First-principles data

Formula; Space group; Case; Theory; Result
RuNi3; I4/mmm, tetragonal; -; DFT-PBEsol; minimum optical phonon frequency ω_min at the Γ point (imaginary modes negative) 203.2 cm-1
PbCd3Se4; Cm; -; DFT-PBEsol; "orientationally averaged effective hole mass (harmonic average) 0.604 m₀; Hill-averaged shear modulus G_H 10.34 GPa; aggregate Young's modulus Y (VRH) 28.17 GPa; VRH Poisson's ratio 0.362; longitudinal sound speed in the polycrystalline material 2.753 km/s"
LaScPt2Zn; I-4m2, tetragonal; ε_biax = +1.5% in the (001) plane; HSEsol; minimum optical phonon frequency ω_min at the Γ point (imaginary modes negative) 72.45 cm-1
TaNbMo6; P4/mmm, tetragonal; ε_biax = +1% in the (100) plane; DFT-PBEsol; minimum optical phonon frequency ω_min at the Γ point (imaginary modes negative) 128.2 cm-1